formula & symmetry & case & functional & remark & result \\
\hline
a 4-atom Co cluster on Si(111), with one CH3 on each top Si atom & - & lowest form found, unreacted with the surface & r²SCAN+rVV10 & this method missed its lab check; an atom lies within the surface; may include a change of the surface itself; includes the cost of raising sunken adatoms to the surface; rests on an intact structure that is metastable against reacting with the surface & binding energy per atom against isolated adatoms (positive if bound) -0.09 eV; energy to detach one atom as an isolated adatom -0.74 eV \\
clean α-Al$_{2}$O$_{3}$(0001) surface & - & surface Al atom (bonded to 5 O; 0.7 Å below the adsorbate-free surface's top heavy atom) beside reacted InMe3 (split into CH3In (on O) and 2 × CH3 (on Al)), coverage 0.73 per nm² & PBEsol ΔSCF on r²SCAN+rVV10 geometries & its lab check passed, but had no case like this; its calibration, in a metal, may not carry over; other products may be lower & core-level Al 2p3/2 binding energy (from the vacuum level of the adsorbate-free surface, calibrated to one measured line) 78.35 eV \\
one ruthenium atom replacing a host atom in the outermost atomic plane of the stepped (211) face of rhodium & - & - & rev-vdW-DF2 & - & height of Ru above the clean surface's top atoms -0.05 Å; displacement of Ru from the lattice site 0.05 Å; distance from Ru to the nearest Rh 2.56 Å; Bader charge of Ru 0.14 e; largest displacement of a host atom 0.05 Å \\
cubic yttrium oxide & Ia-3 & F$_{O}$, charge 0, spin 1/2, about C1 symmetry, nucleus: Y with 6 O at 2.28 to 2.34 Å, 3.71 Å from the atom with the most spin & DD-PBE0 on HSE06 geometries & this charge is never the stable one & net spin on the atom (in its Voronoi cell) 0.114 electrons \\
amorphous In-Ga-Zn-O (In:Ga:Zn = 1:1:2) & - & O atom (bonded to 1 In and 3 Zn; 2.58 Å from the defect) at an O vacancy holding two H (charge 0; as two H on metals; the missing O was bonded to 2 In and 2 Zn; nearest metals Zn at 2.1 Å, Zn at 2.2 Å, In at 2.2 Å, In at 2.5 Å and Zn at 3.5 Å) & DFT-r2SCAN & such values missed their lab check; a learned potential made the glass & quadrupole coupling C_Q of ¹⁷O 0.80 MHz; field-gradient asymmetry η 0.57 \\
wurtzite ZnO & P63mc & Ca on Zn's site next to a vacancy of Zn, in the lowest form on its migration path & DFT-HSE06 & a rival form or path lies close; not checked against measurements & lowest principal value of the elastic dipole (positive if it expands the crystal) (charge -2, Fermi level at the valence band top) 0.8 eV; middle principal value of the elastic dipole (positive if it expands the crystal) (charge -2, Fermi level at the valence band top) 10.8 eV; highest principal value of the elastic dipole (positive if it expands the crystal) (charge -2, Fermi level at the valence band top) 10.9 eV \\
ZnO (P63mc) with Si on 2.78% of the Zn sites (1.2×10²¹ cm⁻³) & - & periodic array of neutral dopants, at the undoped r2SCAN lattice, no spin-orbit coupling & HSE06 on r²SCAN geometries & not checked against measurements & Fermi level above the conduction band edge (undoped host with as many electrons in jellium) 1.751 eV \\
amorphous InGaZnO4 of low density (5.53 g/cm³) & - & Ga atom (bonded to 4 O; 3.50 Å from the defect) at an O vacancy holding one H (charge +1; as H on metal; the missing O was bonded to 1 In, 1 Ga and 2 Zn; nearest metals Ga at 1.9 Å, Zn at 2.0 Å, In at 2.3 Å, Zn at 2.6 Å and Ga at 3.5 Å) & DFT-r2SCAN & not checked against measurements; a learned potential made the glass; without the cell's charged background, about 0.2 eV higher per unit of positive charge; with the core hole its sign may differ & initial-state Ga 1s binding-energy shift (relative to its element's mean in the defect-free film) 0.45 eV; initial-state Ga 1s binding-energy shift (relative to the same atom without the defect) 0.24 eV \\
amorphous In-Zn oxide (In:Zn = 2:1) & - & In atom (neighbours O at 2.13, 2.16, 2.18, 2.27, 2.28 and 2.31 Å; nearest metal Zn at 3.08 Å; 5.89 Å from the defect) at an O vacancy (charge +1; the missing O was bonded to 2 In and 1 Zn; nearest metals Zn at 2.0 Å, In at 2.0 Å, In at 2.0 Å, In at 3.6 Å and Zn at 3.6 Å) & HSE06 on r²SCAN geometries & a learned potential made the glass; the structure isn't a minimum in HSE06; it may ionize in a larger cell; this form is never the stable one in HSE06 & net s spin on the atom (in its PAW sphere) 0.002 electrons; net p spin on the atom (in its PAW sphere) 0.001 electrons; net d spin on the atom (in its PAW sphere) 0.001 electrons \\
wurtzite GaN co-doped with Zn (16.7% of cation sites) and Ge (16.7% of cation sites) & - & stress-free, one quasi-random Ga32Zn8Ge8N48 cell, single domain & r²SCAN+rVV10 & this method missed its lab check & piezoelectric constant d33 2.6 pm/V; piezoelectric constant d31 -1.4 pm/V; piezoelectric constant d15 -3.3 pm/V; piezoelectric constant d33,f of a clamped film (along c) 1.88 pm/V \\
[Ga(CH$_{3}$S)(H$_{2}$O)$_{5}$]²⁺ complex in water & - & octahedral, singlet, ligand bound by 1 thiol S; ligand, in any protonation state: methanethiolate & B3LYP-D4/C-PCM with no outer waters & - & O-H bond length of the most positive H 0.973 Å; zero-point energy 431.6 kJ/mol; coordination number of Ga 6 \\
F at the coincidence interface of Rh(111) with β-Si3N4(0001) & - & one solute atom per 1.56 nm², matched at 25:3 surface cells, rotated by 30°, Si3N4 strained by 2% and 2% & RPBE & the same calculation in r2SCAN missed its lab check; an idealized interface, with no sites tried inside the Si3N4 & Rice-Wang change in the work of separation per solute atom (negative if embrittling) (solute on the Rh fracture surface) -0.51 eV \\
interstitial hydrogen in amorphous indium gallium zinc oxide (In:Ga:Zn = 5:1:3) & - & charge -1, as a hydroxyl whose O is bonded to Zn at 1.91 Å, In at 2.14 Å, In at 2.47 Å, with the next O 1.67 Å from H & DFT-r2SCAN & a learned potential made the glass; this method's wavenumbers just missed their lab check & harmonic O-H stretch wavenumber 3111 cm-1; O-H bond length 0.993 Å; Bader charge of H 0.62 e \\
bixbyite indium oxide & Ia-3 & Mg$_{In}$, C2-symmetric In site, charge -1, no free-carrier scattering, 1e20 defects/cm³ & PBEsol (partly with r²SCAN force constants) + T-matrix and Boltzmann transport & the same calculation in r2SCAN missed its lab check on dopants that give free carriers; the defect's scattering is probably a little low & lattice thermal conductivity at 200 K 20.3 W/(m K); lattice thermal conductivity at 400 K 8.87 W/(m K); lattice thermal conductivity at 600 K 5.93 W/(m K) \\
unsupported 6-cation-layer (011) slab cleaved from ferroelectric o-Hf$_{0.5}$Zr$_{0.5}$O$_{2}$ (Pca21) & - & polar axis c, Hf and Zr in alternate planes, with 1 × (OH⁻ added on the positive face and H⁺ added on the negative face) per 37 Å² cell & one-shot HSE06 on r²SCAN+rVV10 orbitals and geometries & this method missed its lab check; sensitive to the arrangement of H; the k-mesh can miss a band edge & ionisation energy (from the bulk band edge, polarization's positive face) 8.05 eV; ionisation energy (from the bulk band edge, polarization's negative face) 6.94 eV \\
amorphous oxide of In and Ga in the atomic ratio 1:2 & - & O atom (bonded to 2 In and 1 Ga at 1.82 to 2.11 Å), defect-free, quenched sample 1 & HSE06 on r²SCAN geometries & such values missed their lab check; a learned potential made the glass & quadrupole coupling C_Q of ¹⁷O 5.26 MHz \\